Simulation summary

Task: estimate the r2SCAN+rVV10 result for Rb2AgCu2Cl6 [C2/m].
Answer: formation energy -1.28 eV per atom

Q: What does r2SCAN meta-GGA give for W2Co3Pt4 [C2/m]?
A: The formation energy is -0.15 eV per atom.

Q: What does r2SCAN meta-GGA give for Cu12GaAl3 [P4/mmm]?
A: The formation energy is -0.17 eV per atom.

Task: estimate the r2SCAN meta-GGA result for V5W4Rh [P4/mmm].
Answer: formation energy -0.15 eV per atom